Calculated properties

| crystal | space group | system | expt. | functional | remark | result |
|---|---|---|---|---|---|---|
| InAlAsSb | P3m1 | - | - | DFT-PBEsol | doubtful | density of states within about 0.2 eV of the Fermi level 0.038 states/eV per atom |
| Sn4S5Se2Te | Cm | As-on-Se substitution (AsSe), 1 in 4 | - | DFT (LDA) | - | substitution energy 1.28 eV |
| AsSbSe2Te | R3m | 2D sheet, 3 layers | - | HSE06@PBE | - | computed smallest direct gap 0.611 eV |
| Ti4Ni4SnGeSi2 | Pm | - | - | revPBE | - | density of states within about 0.4 eV of the Fermi level 0.580 states/eV per atom |
| HfZr2N3 (hafnium zirconium nitride) | P-3m1 | (10-10) facet, 8.3 Å film | - | DFT-PBE | doubtful: it includes the strain energy of another functional's geometry | surface energy 2.61 J/m² |
| fcc copper(311) slab | - | 7.5 Å film | - | DFT (LDA) | - | density of states within about 0.2 eV of the Fermi level 0.335 states/eV per atom |
| B1 zirconium monocarbide(001) slab | - | 11.7 Å film | ZrC (Fm-3m): mean surface energy 0.9 J/m² | DFT-PBEsol | - | surface energy 1.82 J/m² |
| Ag4BrCl3 | P-43m | - | - | GFN1-xTB (tight binding) | - | mean electron effective mass 0.86 electron masses |
| SnSi4C3Ge2 | P3m1 | neutral Ge vacancy (VGe) (3-fold site), 30-atom cell | - | DFT-PBE | - | density of states within about 0.4 eV of the Fermi level 0.148 states/eV per atom |
| zinc-blende indium(III) arsenide | F-43m | - | band gap 0.35 eV (zincblende, 298 K, direct) | RPBE+D3 | - | computed band gap 0.00 eV |
| MgSiTe3 | R3m | sheet, 3 layers | - | DFT (LDA) | - | density of states within about 0.2 eV of the Fermi level 0.474 states/eV per atom |
| 2H-LiNbS2(11-20) slab | - | 6.7 Å film | - | DFT-PBE | - | surface energy 1.44 J/m² |